Calculated properties

| compound | case | theory | remark | result |
|---|---|---|---|---|
| α-cristobalite SiO₂(101) with a single-silanol density of 4.9 nm⁻² | band of the bend of OH bonded to Si (mixed with the Si-O stretch of OH bonded to Si; the higher in wavenumber of 2 such; one mode per cell) at the reacting site before the step O-HfCl3* + MeNH2 → O-HfCl2(NHMe)* + HCl (earlier: HfCl4 binds at O-H and loses Cl as HCl), 1.6 nm² cell | PBEsol | not checked against measurements; rough, from few k-points | sum of the two in-plane components of the infrared intensity per cell 93 km/mol |
| Si(110) with 100% of its topmost atoms present as Si–H (one H each) | band of the umbrella of CH3 bonded to Si (3 modes per cell) at the reacting site after the step Si-H* + SiMe3(NMe2) → Si-SiMe3* + HNMe2, 1.3 nm² cell | r2SCAN+rVV10 | not checked against measurements; the product may have lower forms | out-of-plane IR intensity per cell 4.7 km/mol |